Simulation summary

With PET-OMat-S (machine-learned potential), we obtain for Ni₂CuAl (I4̄m2, #119) (remark: without LO-TO splitting) a highest zone-center phonon frequency of 323 cm⁻¹.

Calculations on Ca3SiO5 (P-43m) (on the lattice of Ca3GeO5) with PBEsol (remark: without LO-TO splitting) yield a highest zone-center phonon frequency of 873 cm⁻¹.

With r²SCAN, we obtain for MoCo₂ (Immm, #71) (under biaxial strain of +2% in the (001) plane) (remark: without LO-TO splitting) a highest zone-center phonon frequency of 256 cm⁻¹.

With PBEsol+D3(BJ), we obtain for hcp Ar (P6₃/mmc, #194) (at a pressure of 8 GPa) (remark: without LO-TO splitting) a highest zone-center phonon frequency of 212 cm⁻¹.

With r²SCAN, we obtain for ZrSi₅C₄Ge₂ (P3m1, #156) (remark: without LO-TO splitting) a highest zone-center phonon frequency of 872 cm⁻¹.

Calculations on Ni₂AuAg₃ (P4/mmm, #123) with r²SCAN (remark: without LO-TO splitting) yield a highest zone-center phonon frequency of 224 cm⁻¹.

With PET-OMat-S (machine-learned potential), we obtain for Zn3PdAg (C2/c) (on the lattice of Ni3PdAg) (remark: without LO-TO splitting) a highest zone-center phonon frequency of 276 cm⁻¹.

With r²SCAN+D3(BJ), we obtain for Zn2SiGeSe6 (R3) (+0.75% uniaxial strain along [0001]) (remark: without LO-TO splitting) a highest zone-center phonon frequency of 361 cm⁻¹.